{"compound": "W₂O₅", "space_group": "C2/c", "system": "(001) in-plane biaxial strain of -3%", "method": "HSE06", "atomic volume [Å³/atom]": 11.2}
{"compound": "Co5Al4Si", "space_group": "P4/mmm", "method": "GGA-PBEsol", "total magnetic moment per atom [μ_B/atom]": 0.12}
{"compound": "hemusite (Cu₆SnMoS₈)", "system": "P = 4 GPa", "method": "HSE06", "atomic volume [Å³/atom]": 18.9}
{"compound": "CH₃F₂NOS", "space_group": "P1̄", "system": "P = 0.5 GPa", "method": "r2SCAN+D4", "atomic volume [Å³/atom]": 10.7}
{"compound": "Pb₄SnS₃Se₂", "space_group": "I4/mmm", "system": "+2% strain applied along the [110] axis", "method": "HSE06", "atomic volume [Å³/atom]": 27.7}
{"compound": "C₁₆H₁₆N₂S₄", "space_group": "P1̄", "system": "P = 4 GPa", "method": "rVV10", "atomic volume [Å³/atom]": 8.9}
{"compound": "Ba₃Be₃As₂PH₃", "space_group": "R3", "system": "(101̄0) in-plane biaxial strain of +0.8%", "method": "r²SCAN", "E_strained − E_unstrained [meV/atom]": 0.819, "mean biaxial stress (tension positive) [GPa]": 1.002}
{"compound": "LiCdI3", "space_group": "C2/m", "system": "-1.6% uniaxial strain along [100]", "method": "HSE06+D3", "theoretical lowest direct bandgap [eV]": 3.616}
{"compound": "Zr₂FeIr₂CoAl₂", "space_group": "P4̄m2", "method": "r²SCAN", "electronic DOS in a window of about ±0.2 eV centered on the Fermi energy [states/eV per atom]": 0.169, "spin polarization P close to the Fermi level [%]": 61.96, "largest atomic spin magnetic moment [μB]": 1.398}
{"compound": "ZrNiSi2", "space_group": "Cmcm", "method": "MACE-MPA-0 (machine-learned potential)", "remark": "without LO-TO splitting", "top zone-centre optical mode [cm^-1]": 475}
{"compound": "C4H8N10O8", "space_group": "P-1", "system": "at 4.5 GPa", "method": "TASK", "remark": "doubtful", "orientationally averaged effective hole mass (harmonic average) [mₑ]": 3.658}
{"compound": "SnWS3Se", "space_group": "R3m", "method": "SCAN+rVV10", "remark": "doubtful: it includes the strain energy of another functional's geometry", "ΔE_f [eV atom⁻¹]": -0.37}
{"compound": "BaAl₂PbO₆", "space_group": "R3̄", "method": "DD-r2SCANH", "theoretical lowest direct bandgap [eV]": 5.869}
{"compound": "CdSrPBr", "space_group": "R3m", "method": "DSH", "theoretical energy gap [eV]": 2.32}
{"compound": "Ta₅Pt", "space_group": "C2/m", "method": "r²SCAN", "atomic volume [Å³/atom]": 17.5}
{"compound": "Y₂Co₅As₂", "space_group": "P4/mmm", "system": "constrained to the Y₂Co₅P₂ lattice", "method": "r²SCAN", "total magnetic moment per atom [μ_B/atom]": 0.43}
{"compound": "CaMg2Hf9P3", "space_group": "P-3m1", "method": "MACE-MPA-0 (machine-learned potential)", "remark": "without LO-TO splitting", "top zone-centre optical mode [cm^-1]": 462}
{"compound": "LiTiIrSn", "space_group": "F4̄3m", "method": "GGA-PBEsol", "theoretical lowest direct bandgap [eV]": 1.536}
{"compound": "MnCN₂", "space_group": "P6̄m2", "method": "LDA", "largest atomic spin magnetic moment [μB]": 4.269}
{"compound": "CaPb₂Te₃", "space_group": "C2/m", "method": "GGA-PBEsol", "remark": "doubtful", "orientationally averaged effective hole mass (harmonic average) [mₑ]": 0.778}
{"compound": "VRe", "space_group": "P2₁/m", "system": "[010]–[100] shear strain: +1.5%", "method": "WC", "electronic DOS in a window of about ±0.2 eV centered on the Fermi energy [states/eV per atom]": 0.600, "mean Fermi velocity ⟨v_F⟩ [10⁵ m/s]": 5.233}
{"compound": "Ti5In2Sn", "space_group": "I4/mmm", "method": "SevenNet-l3i5 (machine-learned potential)", "remark": "without LO-TO splitting", "top zone-centre optical mode [cm^-1]": 210}
{"compound": "FrNa₂LiCu₂P₂", "space_group": "C2/m", "method": "r²SCAN", "atomic volume [Å³/atom]": 24.4}
{"compound": "ordered TiTa₀.₅Nb₀.₅Co₆", "space_group": "P4/mmm", "system": "-0.8% strain applied along the [100] axis", "method": "r²SCAN", "atomic volume [Å³/atom]": 11.4}
{"compound": "tetragonal rutile VO₂", "method": "HSE12", "total magnetic moment per atom [μ_B/atom]": 0.33}
{"compound": "Nb₂MoS₄Se₂", "space_group": "P6̄m2", "method": "LDA", "remark": "doubtful: it includes the strain energy of another functional's geometry", "ΔE_f [eV atom⁻¹]": -1.17}
{"compound": "MgTa₂O₆", "space_group": "P4₂/mnm", "system": "+3% strain applied along the [110] axis", "method": "HSE06", "lattice parameter a [Å]": 4.797, "lattice parameter c [Å]": 9.110, "volumetric mass density [g/cm³]": 7.642, "average nearest-neighbor distance [Å]": 1.986, "shortest Ta–neighbor distance in the first coordination shell [Å]": 1.955, "distance from tantalum to the furthest atom in its first coordination sphere [Å]": 2.032, "measured": "unstrained MgTa2O6 (trirutile, P42/mnm): a = 4.719, c = 9.2 Å"}
{"compound": "Co₂PdNi₉", "space_group": "P4/mmm", "method": "EAM (force field)", "bulk modulus B_0 [GPa]": 174}
{"compound": "Sc6C", "space_group": "P-31m", "method": "MS0", "theoretical energy gap [eV]": 0.00}
{"compound": "Mg₄Pd₃Zn", "space_group": "R3̄m", "method": "r²SCAN", "elastic stiffness coefficient c33 [GPa]": 172.5, "elastic stiffness coefficient c44 [GPa]": 29.91, "Poisson's ratio (Voigt–Reuss–Hill average)": 0.340, "polycrystalline longitudinal sound velocity [km/s]": 4.645, "transverse acoustic velocity v_T in polycrystalline form [km/s]": 2.289, "θ_D from elastic constants [K]": 303.3}
{"compound": "NbMoSi2C4", "space_group": "P3m1", "method": "MACE-MPA-0 (machine-learned potential)", "ΔE_f [eV atom⁻¹]": 0.11}
{"compound": "Mn₃Co₄Ga", "space_group": "I4₁/amd", "method": "r²SCAN", "ΔE_f [eV atom⁻¹]": -0.20}